{"compound": "LiZn₂InSe₄", "space_group": "I4̄2m", "method": "MACE-MPA-0 (machine-learned potential)", "shear modulus (Hill average) [GPa]": 19.97, "Young's modulus (Hill average) [GPa]": 51.89, "elastic constant C11 [GPa]": 56.67, "elastic constant C12 [GPa]": 34.24, "elastic constant C13 [GPa]": 35.95, "elastic constant C33 [GPa]": 63.92}
{"compound": "K₂ScSbTe₄", "space_group": "P2/m", "method": "SevenNet-0+D3(BJ) (machine-learned potential)", "shear modulus (Hill average) [GPa]": 12.41, "Young's modulus (Hill average) [GPa]": 32.81, "Poisson's ratio (Hill average)": 0.322, "longitudinal speed of sound in a polycrystal [km/s]": 3.155, "transverse speed of sound in a polycrystal [km/s]": 1.617, "elastic Debye temperature [K]": 168.1}
{"compound": "Mg₃Y₃AuSi₂", "space_group": "P6̄2m", "method": "PET-OMat-S (machine-learned potential)", "shear modulus (Hill average) [GPa]": 49.39, "Young's modulus (Hill average) [GPa]": 121.2, "elastic constant C11 [GPa]": 132.9, "elastic constant C12 [GPa]": 30.39, "elastic constant C13 [GPa]": 55.48, "elastic constant C33 [GPa]": 116.3}
{"compound": "Ti₃TaMoAl", "space_group": "I4/mmm", "method": "PET-MAD-S 1.6 (machine-learned potential)", "shear modulus (Hill average) [GPa]": 27.10, "Young's modulus (Hill average) [GPa]": 76.11, "elastic constant C11 [GPa]": 198.7, "elastic constant C12 [GPa]": 84.80, "elastic constant C13 [GPa]": 113.5, "elastic constant C33 [GPa]": 170.7}
{"compound": "Ba₄Cl₃FAt₄", "space_group": "I4̄2m", "method": "PET-MAD-S 1.6+D3(BJ) (machine-learned potential)", "shear modulus (Hill average) [GPa]": 8.44, "Young's modulus (Hill average) [GPa]": 22.57, "elastic constant C11 [GPa]": 37.44, "elastic constant C12 [GPa]": 11.29, "elastic constant C13 [GPa]": 20.13, "elastic constant C33 [GPa]": 31.18}
{"compound": "La₂AgNiSb₂", "space_group": "P6̄m2", "method": "PET-OMat-S (machine-learned potential)", "shear modulus (Hill average) [GPa]": 31.61, "Young's modulus (Hill average) [GPa]": 82.43, "elastic constant C11 [GPa]": 126.6, "elastic constant C12 [GPa]": 69.63, "elastic constant C13 [GPa]": 47.74, "elastic constant C33 [GPa]": 77.89}
{"compound": "Hf2VW", "space_group": "Fm-3m", "method": "PET-OMat-S (machine-learned potential)", "shear modulus (Hill average) [GPa]": 41.81, "Young's modulus (Hill average) [GPa]": 113.6, "elastic constant C11 [GPa]": 185.4, "elastic constant C12 [GPa]": 107.5, "elastic constant C44 [GPa]": 43.81, "Poisson's ratio (Hill average)": 0.358}
{"compound": "Ba₂TiSnSe₆", "space_group": "Fm3̄m", "method": "DFT-PBEsol", "shear modulus (Hill average) [GPa]": 21.77, "Young's modulus (Hill average) [GPa]": 57.63, "elastic constant C11 [GPa]": 93.76, "elastic constant C12 [GPa]": 34.66, "elastic constant C44 [GPa]": 17.72, "Poisson's ratio (Hill average)": 0.323}
{"compound": "WCrSi₂C₄", "space_group": "P3m1", "method": "SevenNet-0 (machine-learned potential)", "shear modulus (Hill average) [GPa]": 29.20, "Young's modulus (Hill average) [GPa]": 83.74, "elastic constant C11 [GPa]": 274.3, "elastic constant C12 [GPa]": 136.5, "elastic constant C13 [GPa]": 194.9, "elastic constant C33 [GPa]": 351.7}
{"compound": "LaPtO₄", "space_group": "P1̄", "method": "DFT-HSE06", "shear modulus (Hill average) [GPa]": 37.90, "Young's modulus (Hill average) [GPa]": 100.2, "Poisson's ratio (Hill average)": 0.322, "longitudinal speed of sound in a polycrystal [km/s]": 4.367, "transverse speed of sound in a polycrystal [km/s]": 2.236, "elastic Debye temperature [K]": 305.6}
{"compound": "Co₂Pt₂CuAl", "space_group": "P4mm", "method": "EAM (force field)", "remark": "doubtful: it relaxed to a cell whose proportions differ from the given one's by over 8%", "shear modulus (Hill average) [GPa]": 52.52, "Young's modulus (Hill average) [GPa]": 141.1, "elastic constant C11 [GPa]": 236.7, "elastic constant C12 [GPa]": 87.78, "elastic constant C13 [GPa]": 129.8, "elastic constant C33 [GPa]": 184.4}
{"compound": "VCr₃B₈", "space_group": "P6/mmm", "method": "MACE-MPA-0 (machine-learned potential)", "shear modulus (Hill average) [GPa]": 197.3, "Young's modulus (Hill average) [GPa]": 471.9, "elastic constant C11 [GPa]": 622.5, "elastic constant C12 [GPa]": 130.9, "elastic constant C13 [GPa]": 109.2, "elastic constant C33 [GPa]": 424.2}
{"compound": "In₂SbBi", "space_group": "I4̄2d", "method": "DFT-PBEsol", "shear modulus (Hill average) [GPa]": 17.34, "Young's modulus (Hill average) [GPa]": 45.29, "elastic constant C11 [GPa]": 54.31, "elastic constant C12 [GPa]": 31.18, "elastic constant C13 [GPa]": 31.29, "elastic constant C33 [GPa]": 53.83}
{"compound": "SrNiSi", "space_group": "P4/nmm", "method": "MACE-MPA-0 (machine-learned potential)", "shear modulus (Hill average) [GPa]": 25.05, "Young's modulus (Hill average) [GPa]": 62.30, "elastic constant C11 [GPa]": 116.5, "elastic constant C12 [GPa]": 11.02, "elastic constant C13 [GPa]": 28.16, "elastic constant C33 [GPa]": 38.12}
{"compound": "CuAgSn", "space_group": "P4/nmm", "method": "PET-OMat-S (machine-learned potential)", "shear modulus (Hill average) [GPa]": 11.73, "Young's modulus (Hill average) [GPa]": 33.25, "elastic constant C11 [GPa]": 104.0, "elastic constant C12 [GPa]": 43.75, "elastic constant C13 [GPa]": 51.35, "elastic constant C33 [GPa]": 106.6}
{"compound": "Pb7STe6", "space_group": "R-3m", "method": "PET-OMAD-S (machine-learned potential)", "shear modulus (Hill average) [GPa]": 20.58, "Young's modulus (Hill average) [GPa]": 53.25, "elastic constant C11 [GPa]": 70.57, "elastic constant C12 [GPa]": 23.11, "elastic constant C13 [GPa]": 36.62, "elastic constant C33 [GPa]": 53.51}
{"compound": "Ag₂HfBr₂Cl₄", "space_group": "C2/m", "method": "PET-OMAD-S+D3(BJ) (machine-learned potential)", "shear modulus (Hill average) [GPa]": 8.56, "Young's modulus (Hill average) [GPa]": 22.88, "highest zone-centre vibration of the computed cell [cm⁻¹]": 303.7, "energy of mixing from Ag2HfCl6 and Ag2HfBr6 in the P-31m structure [meV/atom]": -3.742, "Poisson's ratio (Hill average)": 0.336}
{"compound": "Nb2IrZn", "space_group": "P4/mmm", "method": "SevenNet-0 (machine-learned potential)", "remark": "doubtful: it relaxed to a cell whose proportions differ from the given one's by over 8%", "shear modulus (Hill average) [GPa]": 22.91, "Young's modulus (Hill average) [GPa]": 65.53, "elastic constant C11 [GPa]": 174.0, "elastic constant C12 [GPa]": 149.4, "elastic constant C13 [GPa]": 148.8, "elastic constant C33 [GPa]": 171.4}
{"compound": "MgSc₂Se₂Te₂", "space_group": "P1", "method": "DFT-PBEsol", "shear modulus (Hill average) [GPa]": 6.54, "Young's modulus (Hill average) [GPa]": 17.70, "Poisson's ratio (Hill average)": 0.353, "longitudinal speed of sound in a polycrystal [km/s]": 2.703, "transverse speed of sound in a polycrystal [km/s]": 1.289}
{"compound": "In₂SnGeTe₆", "space_group": "P31m", "method": "rVV10", "shear modulus (Hill average) [GPa]": 11.71, "Young's modulus (Hill average) [GPa]": 30.55, "highest zone-centre vibration of the computed cell [cm⁻¹]": 227.7, "energy of mixing from InGeTe3 and InSnTe3 in the P-31m structure [meV/atom]": 2.122, "Poisson's ratio (Hill average)": 0.305}
{"compound": "Ti2Cr2CN", "space_group": "Imma", "method": "MACE-MPA-0 (machine-learned potential)", "shear modulus (Hill average) [GPa]": 147.5, "Young's modulus (Hill average) [GPa]": 368.4, "highest zone-centre vibration of the computed cell [cm⁻¹]": 582.1, "energy of mixing from TiCrN and TiCrC in the P4/nmm structure [meV/atom]": 11.85, "Poisson's ratio (Hill average)": 0.249, "longitudinal speed of sound in a polycrystal [km/s]": 8.670}
{"compound": "MnCr₂Se₄", "space_group": "P1̄", "method": "PET-OMat-S (machine-learned potential)", "remark": "doubtful", "shear modulus (Hill average) [GPa]": 27.51, "Young's modulus (Hill average) [GPa]": 70.56, "Poisson's ratio (Hill average)": 0.282, "longitudinal speed of sound in a polycrystal [km/s]": 4.059, "transverse speed of sound in a polycrystal [km/s]": 2.235, "elastic Debye temperature [K]": 271.2}
{"compound": "Cd₂Al₂Se₅", "space_group": "P3̄m1", "method": "rVV10", "shear modulus (Hill average) [GPa]": 17.50, "Young's modulus (Hill average) [GPa]": 45.83, "elastic constant C11 [GPa]": 78.92, "elastic constant C12 [GPa]": 35.76, "elastic constant C13 [GPa]": 20.72, "elastic constant C33 [GPa]": 57.34}
{"compound": "TaRhCo4", "space_group": "F-43m", "method": "MACE-MPA-0 (machine-learned potential)", "shear modulus (Hill average) [GPa]": 95.61, "Young's modulus (Hill average) [GPa]": 253.2, "elastic constant C11 [GPa]": 364.2, "elastic constant C12 [GPa]": 177.9, "elastic constant C44 [GPa]": 97.30, "Poisson's ratio (Hill average)": 0.324}
{"compound": "Ca2AuBi", "space_group": "Fm-3m", "method": "PET-OMAD-S (machine-learned potential)", "shear modulus (Hill average) [GPa]": 24.39, "Young's modulus (Hill average) [GPa]": 62.16, "elastic constant C11 [GPa]": 87.74, "elastic constant C12 [GPa]": 25.05, "elastic constant C44 [GPa]": 20.60, "Poisson's ratio (Hill average)": 0.275}
{"compound": "Mo₂Rh₃Ni", "space_group": "P6̄m2", "method": "PET-OMat-S (machine-learned potential)", "shear modulus (Hill average) [GPa]": 94.16, "Young's modulus (Hill average) [GPa]": 248.0, "elastic constant C11 [GPa]": 340.8, "elastic constant C12 [GPa]": 168.0, "elastic constant C13 [GPa]": 154.7, "elastic constant C33 [GPa]": 401.5}
{"compound": "ScAg₂Al₃", "space_group": "P6/mmm", "method": "PET-OMat-S (machine-learned potential)", "shear modulus (Hill average) [GPa]": 49.59, "Young's modulus (Hill average) [GPa]": 125.5, "elastic constant C11 [GPa]": 146.1, "elastic constant C12 [GPa]": 48.92, "elastic constant C13 [GPa]": 59.28, "elastic constant C33 [GPa]": 184.5}
{"compound": "SrLaPd6Au4", "space_group": "Immm", "method": "MACE-MPA-0 (machine-learned potential)", "shear modulus (Hill average) [GPa]": 42.52, "Young's modulus (Hill average) [GPa]": 112.3, "highest zone-centre vibration of the computed cell [cm⁻¹]": 203.9, "energy of mixing from SrPd3Au2 and LaPd3Au2 in the P6/mmm structure [meV/atom]": 1.215, "Poisson's ratio (Hill average)": 0.321, "longitudinal speed of sound in a polycrystal [km/s]": 3.761}
{"compound": "InGa3S2Se4", "space_group": "P1", "method": "DFT-PBEsol", "shear modulus (Hill average) [GPa]": 18.40, "Young's modulus (Hill average) [GPa]": 45.74, "highest zone-centre vibration of the computed cell [cm⁻¹]": 375.3, "energy of mixing from Ga2SSe2 and In2SSe2 in the Imm2 structure [meV/atom]": 3.170, "Poisson's ratio (Hill average)": 0.242, "longitudinal speed of sound in a polycrystal [km/s]": 3.373}
{"compound": "Rb₂Pb₂STe₂", "space_group": "C2/m", "method": "MACE-MPA-0 (machine-learned potential)", "shear modulus (Hill average) [GPa]": 3.65, "Young's modulus (Hill average) [GPa]": 9.97, "highest zone-centre vibration of the computed cell [cm⁻¹]": 168.3, "Poisson's ratio (Hill average)": 0.364, "longitudinal speed of sound in a polycrystal [km/s]": 1.891, "transverse speed of sound in a polycrystal [km/s]": 0.875}
{"compound": "Sc₂CoPd", "space_group": "P4/mmm", "method": "MACE-MPA-0 (machine-learned potential)", "shear modulus (Hill average) [GPa]": 47.55, "Young's modulus (Hill average) [GPa]": 125.1, "elastic constant C11 [GPa]": 186.5, "elastic constant C12 [GPa]": 71.49, "elastic constant C13 [GPa]": 83.98, "elastic constant C33 [GPa]": 164.3}
{"compound": "Ta2WSi6", "space_group": "C222", "method": "PET-OMat-S (machine-learned potential)", "shear modulus (Hill average) [GPa]": 135.7, "Young's modulus (Hill average) [GPa]": 330.2, "Poisson's ratio (Hill average)": 0.217, "longitudinal speed of sound in a polycrystal [km/s]": 6.389, "transverse speed of sound in a polycrystal [km/s]": 3.840, "elastic Debye temperature [K]": 520.7}